DFT results

compound  system  method  result
first transition state in the aqueous cleavage of the Si-O bond of Si(CH3)(OH)2-OSiH3 (a cluster model of a low-k organosilicate) by H3PO4 with H3O⁺  3 further explicit waters, etchant at 1 mol/L, its parts already together, associative path; at this point: Si-O forms and H transfer  ωB97M-V/SMD//B3LYP-D4  Si-O Wiberg bond order (bond to the leaving group) 0.65; intrinsic atomic orbital charge on the central Si 1.80 e; intrinsic atomic orbital charge on the leaving O -1.03 e; Si-O Wiberg bond order (forming bond) 0.23
the first transition state in the aqueous cleavage of the Si-O bond of SiF-O at a corner of the cage Si4O6, whose other corners bear H (a cluster model of SiO2) by F⁻  3 further explicit waters, etchant at 1 mol/L, associative path; at this point: Si-F forms  ωB97M-V/SMD//B3LYP-D4  Si-O Wiberg bond order (bond to the leaving group) 0.71; intrinsic atomic orbital charge on the central Si 1.99 e; intrinsic atomic orbital charge on the leaving O -1.00 e; Si-F Wiberg bond order (forming bond) 0.06
intermediate in the aqueous cleavage of the Si-O bond of Si(CH3)3-OSiH3 (a cluster model of a low-k organosilicate) by NH3  3 further explicit waters, etchant at 1 mol/L, associative path; at this point: adduct  ωB97M-V/SMD//B3LYP-D4  Si-O Wiberg bond order (bond to the leaving group) 0.52; intrinsic atomic orbital charge on the central Si 1.49 e; intrinsic atomic orbital charge on the leaving O -1.00 e; Si-N Wiberg bond order (new bond) 0.25
the second transition state in the aqueous cleavage of the Si-O bond of Si(OH)3-OHf(OH)3 (a cluster model of a silicate of Hf) by water (helped by H3PO4)  3 further explicit waters, etchant at 1 mol/L, associative path; at this point: H transfer  ωB97M-V/SMD//B3LYP-D4  Si-O Wiberg bond order (bond to the leaving group) 0.63; intrinsic atomic orbital charge on the central Si 1.86 e; intrinsic atomic orbital charge on the leaving O -0.91 e
third activated complex of the reaction in which HF splits the silicon–oxygen bond of Si(OSiH3)(OH)2-OSiH3 (a cluster mimicking SiO2) in aqueous solution  2 further explicit waters, etchant at 1 mol/L, associative path; at this point: Si-O breaks  ωB97M-V/SMD//B3LYP-D4  Si-O Wiberg bond order (bond to the leaving group) 0.20; intrinsic atomic orbital charge on the central Si 1.96 e; intrinsic atomic orbital charge on the leaving O -0.88 e
second transition state in the aqueous cleavage of the Si-O bond of Si(OH)3-OGe(OH)3 (a cluster model of SiGe's oxide) by H3PO4  3 further explicit waters, etchant at 1 mol/L, associative path; at this point: Si-O breaks and H transfer  ωB97M-V/SMD//B3LYP-D4  Si-O Wiberg bond order (bond to the leaving group) 0.41; intrinsic atomic orbital charge on the central Si 1.88 e; intrinsic atomic orbital charge on the leaving O -0.87 e
intermediate in the aqueous cleavage of the Si-O bond of Si(OH)3-OAs(OH)2 (a cluster model of arsenic-doped oxide) by OH⁻  3 further explicit waters, etchant at 1 mol/L, associative path; at this point: adduct  ωB97M-V/SMD//B3LYP-D4  Si-O Wiberg bond order (bond to the leaving group) 0.53; intrinsic atomic orbital charge on the central Si 1.84 e; intrinsic atomic orbital charge on the leaving O -0.97 e
first transition state in the aqueous cleavage of the Si-O bond of Si(OH)3-OZr(OH)3 (a cluster model of a silicate of Zr) by HF2⁻  3 further explicit waters, etchant at 1 mol/L, associative path; at this point: Si-F forms  ωB97M-V/SMD//B3LYP-D4  Si-O Wiberg bond order (bond to the leaving group) 0.74; intrinsic atomic orbital charge on the central Si 1.88 e; intrinsic atomic orbital charge on the leaving O -0.94 e; Si-F Wiberg bond order (forming bond) 0.26
first saddle point on the reaction path for Si–O bond rupture by HF in water-solvated Si(OSiH3)F2-OSiH3 (cluster model for SiO2)  no further explicit waters, etchant at 1 mol/L, associative path; at this point: Si-F forms and H transfer  ωB97M-V/SMD//B3LYP-D4  Si-O Wiberg bond order (bond to the leaving group) 0.57; intrinsic atomic orbital charge on the central Si 2.05 e; intrinsic atomic orbital charge on the leaving O -0.88 e; Si-F Wiberg bond order (forming bond) 0.26
second transition state (TS2) on the pathway in which HF2⁻ attacks SiF3-OSi(OH)3 (a cluster representing SiO2) in water and breaks its Si–O bond  3 further explicit waters, etchant at 1 mol/L, associative path; at this point: Si-F forms and H transfer  ωB97M-V/SMD//B3LYP-D4  Si-O Wiberg bond order (bond to the leaving group) 0.63; intrinsic atomic orbital charge on the central Si 2.03 e; intrinsic atomic orbital charge on the leaving O -1.03 e; Si-F Wiberg bond order (forming bond) 0.09
third intermediate in the aqueous cleavage of the Si-O bond of Si(OH)3-OSiH3 (a cluster model of SiO2) by water  3 further explicit waters, in pure water, associative path; at this point: adduct  ωB97M-V/SMD//B3LYP-D4  Si-O Wiberg bond order (bond to the leaving group) 0.36; intrinsic atomic orbital charge on the central Si 1.88 e; intrinsic atomic orbital charge on the leaving O -0.85 e
third intermediate in the aqueous cleavage of the Si-O bond of Si(OSiH3)(OH)2-OSiH3 (a cluster model of SiO2) by water (helped by acetic acid)  3 further explicit waters, etchant at 1 mol/L, associative path; at this point: adduct  ωB97M-V/SMD//B3LYP-D4  Si-O Wiberg bond order (bond to the leaving group) 0.38; intrinsic atomic orbital charge on the central Si 1.88 e; intrinsic atomic orbital charge on the leaving O -0.84 e